First-principles data

With SCAN, we obtain for Pd2SiGeSe6 (Cm) a hole mass (harmonic mean over directions) of 1.288 m_e and a median energy of the optical transitions of 3.825 eV. Calculations on the (110) facet of Ta₃Cr (P4/mmm) (8.9-Å-thick slab) with DFT (LDA) yield a density of states within about 0.2 eV of the Fermi level of 1.036 states/eV per atom. Calculations on the (100) facet of FePt₂Ni (I4̄m2) (5.6-Å-thick slab) with r2SCAN+rVV10 yield a work function of 5.0 eV. Calculations on the (001) surface of PtGeSb (P21/c) (8.8 Å film) with DFT-PBEsol yield a surface energy of 1.0 J/m². Calculations on the (10-11) surface of Cu6Zn (R-3) (4.2 Å film) with DFT-r2SCAN yield a work function of 4.2 eV. With DFT-r2SCAN, we obtain for In_Sb⁰ (next to 1 Al and 3 In) in In₃Al₃P₄Sb₂ (P1) (supercell size: 24 atoms, reference: pure elements) a formation energy of 1.7 eV. With DFT-r2SCAN, we obtain for Ba₃SrAu₄Sn₂ (C2) a density of 8.508 g/cm³, a mean distance to the nearest neighbour of 3.074 Å, a lattice constant a of 8.092 Å, a lattice constant b of 9.493 Å, a lattice constant c of 8.110 Å and a β of the conventional cell of 107.2 °. With DFT-r2SCAN, we obtain for Ag_Zr in zircon (ZrSiO₄) (1 of 6 replaced) (remark: doubtful: the moment doesn't fit the electron count, so bands are partly filled on this k-mesh) a net spin moment of the cell of 1.126 μB and a largest spin moment on one atom of 0.140 μB. With DFT-r2SCAN, we obtain for V_Ni⁰ in Fe₇Ni (I4/mmm) (cell size N_atoms = 32) a mean outward shift of the defect site's first shell of neighbours of -0.094 Å and a largest shift of a host atom of 0.094 Å. Calculations on ZrAuIn (P6₃mc) with PET-OMAD-S (machine-learned potential) yield an elastic constant C44 of 52.41 GPa, a Poisson's ratio (Hill average) of 0.315, a longitudinal speed of sound in a polycrystal of 3.793 km/s, a transverse speed of sound in a polycrystal of 1.972 km/s and an elastic Debye temperature of 241.3 K. With DFT-r2SCAN, we obtain for a neutral Ti vacancy (site 3 of 3) in Zr2Ti3NbN6 (Pm) (24-atom cell) a mean outward shift of the defect site's first shell of neighbours of 0.106 Å and a largest shift of a host atom of 0.142 Å. With DFT-HSE06, we obtain for Sn substituting for Bi in Cs2Rb2HgBi2 (R-3m) (1 in 8) (remark: doubtful) a calculated widest gap near the Fermi level of 0.538 eV and a calculated gap between filled and empty levels of 0.538 eV.